Calculated properties

Formula	Symmetry	System	Theory	Remark	Result
TiMoSi4	F222	-	DFT-LDA	-	density of states N(E) averaged over approximately EF ± 0.4 eV 0.378 states/eV per atom
ZrTiN2	P4/mmm, no. 123	-	GGA-PBEsol	-	density of states N(E) averaged over approximately EF ± 0.4 eV 0.409 states/eV per atom
Ti2ZrCN2	P3m1, no. 156	-	WC	-	density of states N(E) averaged over approximately EF ± 0.4 eV 0.364 states/eV per atom
YHfFe4	F-43m	neutral Hf vacancy, 24-atom cell	GGA-PBEsol	-	density of states N(E) averaged over approximately EF ± 0.4 eV 1.019 states/eV per atom; spin polarization near the Fermi level -17.15 %; largest atomic spin magnetic moment 1.794 Bohr magnetons
C15 MgZn2	Fd-3m, no. 227	neutral missing Mg atom (v_Mg), 24-atom cell	PW91	doubtful	density of states N(E) averaged over approximately EF ± 0.4 eV 0.287 states/eV per atom
4H-copper	-	Zn at a substitutional site (Zn_Cu) (site 1 of 2), 2.78% Zn	GGA-PBE	-	density of states N(E) averaged over approximately EF ± 0.4 eV 0.325 states/eV per atom
Cu2SeBr	R3m, no. 160	Br-site Cl (Cl_Br), 14.3% Cl	PBE+D3	-	density of states N(E) averaged over approximately EF ± 0.4 eV 0.560 states/eV per atom
Ti2Pt3Se10	P-3m1, no. 164	Pt-site Al (Al_Pt) (site 1 of 2), 11.1% Al	PBE+D3(BJ)	-	density of states N(E) averaged over approximately EF ± 0.4 eV 0.310 states/eV per atom
ZrCl3 (zirconium trichloride)	P6_3/mcm, no. 193	-	vdW-DF-cx	-	density of states N(E) averaged over approximately EF ± 0.4 eV 0.312 states/eV per atom
NbS2	-	sheet	GGA-PBEsol	doubtful	density of states N(E) averaged over approximately EF ± 0.4 eV 0.670 states/eV per atom
Ta2NbN3	Amm2, no. 38	N-site C (C_N) (next to 2 Nb and 4 Ta), 1 in 15	GGA-PBEsol	-	density of states N(E) averaged over approximately EF ± 0.4 eV 0.228 states/eV per atom
Ti2NbN3	I4/mmm	W substituting for Nb, 1 in 5	r²SCAN	-	density of states N(E) averaged over approximately EF ± 0.4 eV 0.430 states/eV per atom
V6OsGe	Pm-3, no. 200	Ge-site Ga (Ga_Ge), 1 in 4	GGA-PBE	-	density of states N(E) averaged over approximately EF ± 0.4 eV 0.900 states/eV per atom
TiMoN2	P6_3/mmc, no. 194	neutral Ti on the Mo site (Ti_Mo), 32-atom cell	GGA-PBE	-	density of states N(E) averaged over approximately EF ± 0.4 eV 0.555 states/eV per atom
SrCuSb	P6_3/mmc, no. 194	neutral interstitial Cu (Cu_i), 24-atom cell	GGA-PBEsol	doubtful	density of states N(E) averaged over approximately EF ± 0.4 eV 0.219 states/eV per atom
PbRuO4	P-42_1m, no. 113	-	DFT-LDA	-	density of states N(E) averaged over approximately EF ± 0.4 eV 0.422 states/eV per atom
TaTiW2	P2/m	Bi substituting for W, 25% Bi	PW91	-	density of states N(E) averaged over approximately EF ± 0.4 eV 0.792 states/eV per atom
Ti2AlN MAX phase	-	Al-site Ga (Ga_Al), 25% Ga	DFT-LDA	-	density of states N(E) averaged over approximately EF ± 0.4 eV 0.440 states/eV per atom
PdPtSTe	Pmm2, no. 25	Pt-site Bi (Bi_Pt), 12.5% Bi	GGA-PBE	-	density of states N(E) averaged over approximately EF ± 0.4 eV 0.228 states/eV per atom
HfRu2IrO8	P2/m, no. 10	O-site N (N_O) (next to 2 Ir and 1 Ru), 12.5% N	SCAN	-	density of states N(E) averaged over approximately EF ± 0.4 eV 0.479 states/eV per atom
RuCoSi2	P4/mmm	Ga substituting for Si, 1 in 16	GGA-PBEsol	-	density of states N(E) averaged over approximately EF ± 0.4 eV 0.457 states/eV per atom
LaAuAl3	I4mm, no. 107	Al-site In (In_Al) (4-fold site), 1 in 15	revPBE	-	density of states N(E) averaged over approximately EF ± 0.4 eV 0.295 states/eV per atom
HfSi2 (hafnium disilicide)	Fddd, no. 70	Hf-site Ta (Ta_Hf), 1 in 12	GGA-PBE	-	density of states N(E) averaged over approximately EF ± 0.4 eV 0.302 states/eV per atom
Ru5Pt	P-6m2, no. 187	neutral missing Ru atom (v_Ru) (site 2 of 3), under +1.5% of biaxial strain in the (0001) plane, 24-atom cell	GGA-PBE	-	density of states N(E) averaged over approximately EF ± 0.4 eV 1.114 states/eV per atom